DFT results

| formula | space group | functional | remark | excess enthalpy over a mechanical mixture of C2/m Sn5HgSe6 and C2/m Pb5HgSe6 [meV atom⁻¹] |
|---|---|---|---|---|
| Sn2Pb3HgSe6 | C2/m | DFT-PBEsol | doubtful: the cell and its end members may not have kept one structure | 3.496 |